DFT results

Q: What does r2SCAN+D3(BJ) give for a neutral Se-on-Te antisite (site 3 of 3) in Sb2SeTe2 in P-1 (30-atom cell)?
A: The average outward displacement of the defect's nearest neighbors is -0.080 Å and the largest displacement magnitude among host-lattice atoms is 0.125 Å.

Q: What does DFT (PBEsol) give for a neutral Pd vacancy (VPd) (site 3 of 3) in intermetallic Pd5Au2Ag in Pbam (32-atom cell, from the pure elements)?
A: The formation energy E_f is 1.29 eV.

Q: What does SevenNet-0+D3(BJ) (machine-learned potential) give for a neutral Al vacancy (site 5 of 7) in Al7P3As4 in R3m (42-atom cell, from the pure elements)?
A: The formation energy E_f is 2.75 eV.

Q: What does MS-PBEl give for a neutral S vacancy (VS) (site 2 of 4) in Pt2S2SeTe in Cm (36-atom cell, from the pure elements) (remark: doubtful: it includes the strain energy of another functional's geometry)?
A: The formation energy E_f is 1.26 eV.

Task: estimate the DFT (PBEsol) result for intermetallic V4CrFe3 in P4/mmm.
Answer: unit cell dimension a 2.852 Å and c 11.31 Å

Task: estimate the DFT (PBEsol) result for Zn substituting for Ag (site 4 of 5) in Ag5CuAl4 in Pm (1 in 20).
Answer: ΔE_sub 0.17 eV

Task: estimate the DFT (PBEsol) result for a neutral native Rb interstitial (Rb_{i}) in rubidium chromium selenide RbCrSe2 in R-3m (28-atom cell) (remark: doubtful: the moment doesn't fit the electron count, so bands are partly filled on this k-mesh).
Answer: total spin magnetic moment of the cell 21.81 μB and highest spin magnetic moment among all atomic sites 3.046 μB

Task: estimate the HSE06+D3 result for a sheet of ScTeI in Pmmn (2 layers) (remark: doubtful).
Answer: electron band mass 0.46 m_e